Computed values

## Si-rich hydrogenated amorphous silicon nitride (a-SiN:H, 13 at.% H, Si52N56H16 supercell), one He atom, at one cell's bottleneck, in a ring of 5 Si and 5 N atoms, centred 1.08 Å from the nearest atom of the undisturbed glass, closest contact He to H 1.72 Å
r2SCAN+rVV10 results
remark: the glass is a bond-switching model
hopping distance for the barrier crossing: 5.3 Å
largest shift in position of a glass atom from before to after the hop: 0.2 Å
hopping barrier for that one jump from its shallower minimum, using coarser settings: 0.20 eV
single-hop migration barrier from the deeper site (coarser settings): 1.71 eV

## Nb2O5 glass, one triplet O2 molecule, at one cell's bottleneck, in a ring of 6 Nb and 6 O atoms, centred 2.33 Å from the nearest atom of the undisturbed glass, closest contact O to O 2.57 Å
r2SCAN+rVV10 results
remark: a learned potential made the glass; bonds of the glass change; the search can miss sites where the gas takes an electron or reacts
hopping distance for the barrier crossing: 5.0 Å
largest shift in position of a glass atom from before to after the hop: 0.7 Å
hopping barrier for that one jump from its shallower minimum, using coarser settings: 0.35 eV
single-hop migration barrier from the deeper site (coarser settings): 0.62 eV

## amorphous TiSi2O6, one He atom, at one cell's bottleneck, in a ring of 2 Ti, 4 Si and 6 O atoms, centred 2 Å from the nearest atom of the undisturbed glass, closest contact He to O 2.32 Å
r2SCAN+rVV10 results
remark: a learned potential made the glass
hopping distance for the barrier crossing: 3.8 Å
largest shift in position of a glass atom from before to after the hop: 0.1 Å
hopping barrier for that one jump from its shallower minimum, using coarser settings: 0.19 eV
single-hop migration barrier from the deeper site (coarser settings): 0.20 eV

## Ga2O3 glass, one Ne atom, at one cell's bottleneck, in a ring of 6 Ga and 6 O atoms, centred 0.73 Å from the nearest atom of the undisturbed glass, closest contact Ne to Ga 2.31 Å
r2SCAN+rVV10 results
remark: a learned potential made the glass; bonds of the glass change; the barrier is only a lower bound for its path; one of the path's saddles is unconfirmed, so the barrier may be too low; a lower path may be missing
hopping distance for the barrier crossing: 2.0 Å
largest shift in position of a glass atom from before to after the hop: 0.8 Å
hopping barrier for that one jump from its shallower minimum, using coarser settings: 0.03 eV
single-hop migration barrier from the deeper site (coarser settings): 0.40 eV

## amorphous Si40C44H60 (SiC:H, [H] = 42 at.%), one NO molecule, at one supercell's bottleneck, with a closest N–H contact of 1.84 Å and its centre 1.84 Å from the nearest atom of the empty host
r2SCAN+rVV10 results
remark: the glass is a bond-switching model; the search can miss sites where the gas takes an electron or reacts; for the intact gas, which may also react with the glass
hopping distance for the barrier crossing: 1.6 Å
largest shift in position of a glass atom from before to after the hop: 1.6 Å
hopping barrier for that one jump from its shallower minimum, using coarser settings: 1.03 eV
single-hop migration barrier from the deeper site (coarser settings): 1.41 eV

## HfAl2O5 glass, one H2 molecule, at one cell's bottleneck, in a ring of 4 Al, 2 Hf and 6 O atoms, centred 1.5 Å from the nearest atom of the undisturbed glass, closest contact H to O 2.08 Å
r2SCAN+rVV10 results
remark: a learned potential made the glass; for the intact gas, which may also react with the glass
hopping distance for the barrier crossing: 3.5 Å
largest shift in position of a glass atom from before to after the hop: 0.8 Å
hopping barrier for that one jump from its shallower minimum, using coarser settings: 0.62 eV
single-hop migration barrier from the deeper site (coarser settings): 0.68 eV

## Y2O3 glass, one He atom, at one cell's bottleneck, in a ring of 3 Y and 3 O atoms, centred 1.92 Å from the nearest atom of the undisturbed glass, closest contact He to O 2.08 Å
r2SCAN+rVV10 results
remark: a learned potential made the glass; bonds of the glass change
hopping distance for the barrier crossing: 3.0 Å
largest shift in position of a glass atom from before to after the hop: 1.0 Å
hopping barrier for that one jump from its shallower minimum, using coarser settings: 0.14 eV
single-hop migration barrier from the deeper site (coarser settings): 0.72 eV

## non-crystalline SiO2 of normal mass density from a bond-switching simulation, one Xe atom, at one cell's bottleneck, in a ring of 7 Si and 7 O atoms, centred 2.25 Å from the nearest atom of the undisturbed glass, closest contact Xe to O 2.77 Å
r2SCAN+rVV10 results
remark: the glass is a bond-switching model
hopping distance for the barrier crossing: 4.7 Å
largest shift in position of a glass atom from before to after the hop: 0.6 Å
hopping barrier for that one jump from its shallower minimum, using coarser settings: 0.98 eV
single-hop migration barrier from the deeper site (coarser settings): 1.29 eV